[rev-vdW-DF2] the reaction HCl* → Cl* + H* on Si-terminated CoSi2(111) precovered with 2.0 Co(Cp) per nm², 1.49 nm² cell (remark: the barrier may be too low, as DFT didn't follow the whole path): length of the breaking Cl-H bond in the transition state = 1.66 Å, absolute value of the transition-state imaginary frequency, frozen slab = 495 1/cm, total net Bader charge of the adsorbed species in the TS geometry = -0.47 e, ΔE_ZPE‡ for the forward reaction = -0.09 eV